Calculated properties

Within GW (G0W0@PBE), AlGa2As3 (aluminum gallium arsenide) (space group P3m1) is found to have a theoretical min. direct gap of 1.272 eV.
Mn2NiPdSb2 (manganese nickel palladium antimonide) (space group R3m) was studied in PET-OMat-S (machine-learned potential), where its isotropic shear modulus μ (Hill approximation) equals 41.13 GPa, its modulus of elasticity (Hill average) equals 109.2 GPa, its C11 equals 160.8 GPa, its C12 equals 79.43 GPa, its C13 equals 75.13 GPa and its C33 equals 169.8 GPa.
CuSnO2 (copper tin oxide) (space group P4mm) was studied in DFT (LDA), where its near-Fermi-level density of states (DOS, window half-width ≈ 0.2 eV) equals 0.492 states/eV per atom and its average vF equals 2.979 10⁵ m/s.
Within SevenNet-l3i5 (machine-learned potential), HfSnGe2O8 (space group I-4) is found to have a K0 of 194 GPa.